DFT-r2SCAN run on Ru₂YGe₂ (I4/mmm), Sb_Ge, substitution level 1/10 finished: lattice parameter a = 4.261 Å, unit-cell parameter c = 9.897 Å, doped-site bond distance d_avg, averaged over the 5 nearest neighbours = 2.565 Å, atomic volume change ΔΩ/Ω0 = 1.836 %
DFT-r2SCAN run on V4AgGaC2 (P-6m2), N substituting for C, 1 in 8 finished: lattice parameter a = 2.914 Å, unit-cell parameter c = 13.17 Å, doped-site bond distance d_avg, averaged over the 6 nearest neighbours = 1.989 Å, atomic volume change ΔΩ/Ω0 = -0.230 %
DFT-r2SCAN run on Zn₈CS₇ (P3m1), intermediate pair configuration finished: lattice parameter a = 7.443 Å, unit-cell parameter c = 12.35 Å, closest separation of the C atom pair = 5.292 Å
DFT-r2SCAN run on In2GaAl3N6 (Pm), Si substituting for N (site 2 of 6), 16.7% Si finished: lattice parameter a = 4.772 Å, cell parameter along the b axis = 3.191 Å, unit-cell parameter c = 10.64 Å, doped-site bond distance d_avg, averaged over the 4 nearest neighbours = 2.555 Å, atomic volume change ΔΩ/Ω0 = 11.31 %